| formula | symmetry | functional | volume per atom [Å3/atom] |
|---|---|---|---|
| LiAl2AsS2 | I-4m2 | DFT-r2SCAN | 20.8 |
| CaNiBN | P4/nmm | DFT-r2SCAN | 11.7 |
| Mo2Tc5Ge2 | I4/mmm | DFT-r2SCAN | 14.4 |
| ScFeCo4Ga2 | I4_1/amd | DFT-PBEsol | 11.9 |
| MgCu4As2 | R-3m | DFT-r2SCAN | 14.7 |
| Li5Ag4Sb3 | P31m | DFT-r2SCAN | 18.6 |
| TiTa4MoAs6 | P-6m2 | DFT-r2SCAN | 17.2 |
| AgSc2AsTe2 | R-3m | r2SCAN+rVV10 | 23.9 |
| Nb2Ge | P4/nmm | DFT-PBEsol | 16.8 |
| Ca2Hf2N3 | R-3m | optB86b-vdW | 15.1 |
| Ca3Co4Ge4 | I-43m | DFT-r2SCAN | 17.5 |
| Ga2GeSi2As2Se2 | C2 | r2SCANh | 23.1 |
| Ga4GeSb2Se | I-42m | r2SCAN+rVV10 | 26.0 |
| CoGeTe4 | P-3m1 | r2SCAN+D4 | 25.3 |
| Ba2AgCd2V3O12 | I41/acd | DFT-r2SCAN | 14.8 |
| Ba4CaTiNb2O12 | P6_3mc | DFT-r2SCAN | 14.8 |
| Sc2NiS | Cmcm | DFT-r2SCAN | 17.2 |
| Cu3AsO3 | R3c | r2SCAN+U | 14.8 |
| WRu7 | P-6m2 | DFT-r2SCAN | 13.8 |
| SrOs2B2 | Fddd | DFT-r2SCAN | 15.4 |
| MnAl2Sb2Te | P3m1 | r2SCAN+rVV10 | 29.7 |
| ScHfCN | P4/mmm | DFT-r2SCAN | 12.0 |
| Ca2CdZnTi4O12 | Pmmn | r2SCANh | 10.7 |
| Sc3SiTe2 | P-3m1 | DFT-r2SCAN | 24.0 |